compound & case & method & remark & internuclear distance of the oxygen-hafnium bond [Å] & r(O_surf–Si_ads) [Å] \\
\hline
hydroxylated monoclinic HfO$_2$ (-111) facet with 2.3 terminal OH and 2.3 μ-OH groups per nm² & surface O atom (bonded to Hf, and to Si of the adsorbate; 0.1 Å above the adsorbate-free surface's top heavy atom) beside reacted SiMeCl3 (split into CH3Cl2Si (on Hf and O) and Cl (on Hf)), coverage 0.76 per nm² & r²SCAN+rVV10 & other products may be lower & 2.05 & 1.58 \\